Computed values

Crystal; Symmetry; Functional; Result
Sr2PtRuO6; C2/m; r2SCAN; "magnetic polarization J 0.17 T; spin polarization ratio at the Fermi level 99 %"
Rb2RuOs3O12; R-3m, No. 166; r2SCAN; maximum integrated spin magnetization within an atomic sphere 1.02 Bohr magnetons
Lu5Ir4Si10; P4/mbm, No. 127; r2SCAN; formation energy from the elements -0.92 eV/atom
Hf2Ni2Cu; P4/mbm, No. 127; r2SCAN; "partial DOS of Hf 5d states at E_F per eV and Hf atom 0.85; partial DOS of Ni 3d states at E_F per eV and Ni atom 0.31; partial DOS of Cu 3d states at E_F per eV and Cu atom 0.11"
NbAuZn; I4mm, No. 107; r2SCAN; density of states at the Fermi level 0.32 per eV per atom
La2ZrIr4Ga3; P-4m2, No. 115; r2SCAN; compression modulus 136 GPa
Ni8Ir; I4/mmm, No. 139; r2SCAN; "magnetic polarization J 0.85 T; spin polarization ratio at the Fermi level -69 %"
C11H10N2O4; P-1; HSE06; calculated band gap 3.91 eV